First-principles data

| Formula | Case | Theory | Remark | Result |
|---|---|---|---|---|
| surface-hydroxylated (0001) α-Al$_2$O$_3$ (areal density of bridging OH = 15.3 nm⁻²) | surface O atom (bonded to H and Al, and to Si of the adsorbate; donating 2 H bonds to O; 0.3 Å above the adsorbate-free surface's top heavy atom) beside intact adsorbed SiH2I2, θ = 0.73 nm⁻² | PBEsol ΔSCF on r2SCAN+rVV10 geometries | its lab check passed, but had no case like this | core-level O 1s binding energy (from the vacuum level of the adsorbate-free surface, calibrated to one measured line) 536.81 eV; core-level O 1s binding-energy shift (relative to the substrate's own line) 2.47 eV |
| bare Mo(110) versus amorphous SiO2 with 4.1 OH per nm² | initial uptake of bis(cyclopentadienyl)dihydridomolybdenum after the inhibitor acetylacetone (enol) (100 Pa; a layer with a one-molecule gap in each cell wherever it stays), precursor at 10 Pa | transition-state theory on optB88-vdW//r2SCAN+rVV10 (no better than guessing on published processes) | r2SCAN+rVV10 missed its lab check on sticking probabilities; first steps on ideal surfaces, not a film's selectivity; one patch of a glass that a learned potential made; the slab has a lower form; this approach missed its lab check on selectivity; uptake on Mo(110) may be too high; uptake on SiO2 may be too high | log10 of the uptake rate on Mo(110) over that on SiO2 (350 °C) -10.8 |